Simulation summary

Within HSE06, a (001)-oriented surface of Sr3Ga4O9 (P-1) (outermost layer GaO, subsurface O, from the bulk band edges) is found to have an EA of 2.36 eV.
The (310) surface of Ba2CaMgAl2F14 (C2/c) (ending in half a plane of F over 3 F, half a plane of F and 2 F, from the bulk band edges) was studied in r²SCAN, where its EA equals 0.90 eV.
A (010)-oriented surface of Ag2GeTeS2 (Imm2) (outermost layer Ag, subsurface S, from the bulk band edges) was studied in HSE06, where its EA equals 4.60 eV.
The (010) surface of Y2MgHfO6 (P21/c) (ending in 2 O over YO, from the bulk band edges) was studied in HSE06, where its EA equals 0.87 eV.
A (310)-oriented surface of Y2MnO4(AsO4) (I-4m2) (outermost layer O, subsurface O, O, YMn and O, from the bulk band edges) was studied in HSE06, where its EA equals 4.84 eV.
A (110)-oriented surface of Ba2TiGe2O8 (P4bm) (outermost layer half a layer of O, subsurface Ba, from the bulk band edges) was studied in r²SCAN, where its EA equals 1.70 eV.
Within HSE06, the (100) surface of CaGe4O9 (C2) (ending in O over Ge (out of GeO), O (out of GeO) and O, from the bulk band edges) is found to have an EA of 4.14 eV.
A (011)-oriented surface of MgSn2F6 (P2_1/c) (outermost layer F, subsurface F and Sn, from the bulk band edges) was studied in HSE06, where its EA equals 1.58 eV.
Within r²SCAN, a (100)-oriented surface of ZrCuSiAs-type LaMnAsO (outermost layer LaMnAsO, subsurface LaMnAsO, from the bulk band edges) is found to have an EA of 2.62 eV.
Within r²SCAN, a (0001)-oriented surface of nitratine (NaNO3) (R-3c) (outermost layer half a layer of Na, subsurface NO3, from the bulk band edges) is found to have an EA of 2.50 eV.
Within HSE06, a (10-11)-oriented surface of Na2Mn3Cl8 (R-3m) (outermost layer half a layer of Cl, subsurface Na, from the bulk band edges) is found to have an EA of 2.83 eV.
A (001)-oriented surface of CePO4 (P2_1/c) (outermost layer O, subsurface 2 O, from the bulk band edges) was studied in HSE06, where its EA equals 2.10 eV.
Within r²SCAN, a (121)-oriented surface of La2IrO5 (I4/m) (outermost layer O, subsurface O and LaIrO, from the bulk band edges) is found to have an EA of 4.34 eV.
Within HSE06, a (110)-oriented surface of Ag2Al2Te3Se (C2) (outermost layer Se, subsurface Al, from the bulk band edges) is found to have an EA of 3.77 eV.
Within HSE06, a (10-1)-oriented surface of SrCu(OH)4·H2O (P2/c) (outermost layer H, subsurface half a layer of O and Cu, from the bulk band edges) is found to have an EA of 1.85 eV.
Within r²SCAN, a (001)-oriented surface of Li2SeO4·H2O (P2_1) (outermost layer H, subsurface O, from the bulk band edges) is found to have an EA of 2.74 eV.
A (110)-oriented surface of BaCuF4 (Cmc2_1) (outermost layer F, subsurface Ba, from the bulk band edges) was studied in r²SCAN, where its EA equals 3.61 eV.
A (01-12)-oriented surface of Ba3Sc4O9 (R-3m) (outermost layer O, subsurface Ba, from the bulk band edges) was studied in HSE06, where its EA equals 0.13 eV.
A (001)-oriented surface of LiCa2InGe2 (Pnma) (outermost layer LiCaGe, subsurface In, from the bulk band edges) was studied in HSE06, where its EA equals 2.68 eV.
Within HSE06, a (0001)-oriented surface of WMoS4 (P-6m2) (outermost layer S, subsurface Mo, from the bulk band edges) is found to have an EA of 4.22 eV.
Within HSE06, a (111)-oriented surface of half-Heusler ScPdSb (outermost layer Sc, subsurface Pd, from the bulk band edges) is found to have an EA of 3.02 eV.
Within HSE06, a (011)-oriented surface of MgNb2O4 (Pbcm) (outermost layer Nb, subsurface 2 O, from the bulk band edges) is found to have an EA of 1.57 eV.
Within r2SCAN+U, the (0001) surface of Fe2BP3O12 (P63/m) (ending in Fe over 3 O, from the bulk band edges) is found to have an EA of 3.24 eV.
Within r²SCAN, the (10-11) surface of CaIn2P2 (P63/mmc) (ending in half a plane of CaIn2 over In, from the bulk band edges) is found to have an EA of 2.11 eV.
Within HSE06, a (111)-oriented surface of Na2SO4·8H2O (P-1) (outermost layer half a layer of O2H2, subsurface NaH2, from the bulk band edges) is found to have an EA of 1.02 eV.
A (101)-oriented surface of GdVO4 (I4_1/amd) (outermost layer Gd, subsurface 2 O, from the bulk band edges) was studied in r²SCAN, where its EA equals 2.57 eV.
A (011)-oriented surface of Cs3MnO3 (P-1) (outermost layer Cs, subsurface Cs and Cs, from the bulk band edges) was studied in r2SCAN+U (remark: The ionisation energy lies outside the usual range, so it may be wrong), where its EA equals -0.29 eV.
A (001)-oriented surface of YAgZrS4 (Imma) (outermost layer Zr2S4, subsurface Ag, from the bulk band edges) was studied in r²SCAN, where its EA equals 4.98 eV.
Within HSE06, a (01-12)-oriented surface of Ba3MgPtO6 (R-3c) (outermost layer O, subsurface BaMg, from the bulk band edges) is found to have an EA of 0.20 eV.
The (100) surface of KSrPS4 (Pnma) (ending in K over S, from the bulk band edges) was studied in r2SCAN+rVV10, where its EA equals 1.66 eV.
A (100)-oriented surface of Mg3HgSe4 (Pmn2_1) (outermost layer Mg2Se2, subsurface MgHgSe2, from the bulk band edges) was studied in HSE06, where its EA equals 3.96 eV.
The (01-18) surface of MgHgSe2 (R3m) (ending in MgHgSe2 over MgHgSe2, from the bulk band edges) was studied in r2SCAN+rVV10, where its EA equals 5.22 eV.